Computed values

Calculations on the (0001) surface plane of rhombohedral Al<sub>4</sub>Pt<sub>2</sub>Co (R-3m, No. 166) (20.3 Å slab) with PBEsol yield a surface formation energy of 1.52 J/m2.
Calculations on the (100) surface plane of tetragonal IrYSi<sub>3</sub> (I4mm, No. 107) (8.3 Å slab) with r2SCAN yield a near-Fermi-level density of states (DOS, window half-width ≈ 0.2 eV) of 0.374 states/eV per atom.